## amorphous phase of InGaZnO<sub>4</sub> (270 K/ps quench), O atom (bonded to 1 In and 2 Ga; 2.46 Å from the defect) at an O vacancy holding one H (charge -1; as H on metal; the missing O was bonded to 2 In and 1 Ga; nearest metals Zn at 1.5 Å, In at 1.9 Å, Zn at 2.1 Å, Zn at 2.6 Å and Ga at 3.0 Å)
r²SCAN results
remark: not checked against measurements; a learned potential made the glass; metals trap two of the electrons, and in HSE06 such forms are almost never as stable as charge +1; includes a lasting rearrangement of the glass; without the cell's charged background, about 0.2 eV higher per unit of positive charge; with the core hole its sign may differ
initial-state O 1s binding-energy shift (relative to its element's mean in the defect-free film): -0.11 eV
initial-state O 1s binding-energy shift (relative to the same atom without the defect): -0.04 eV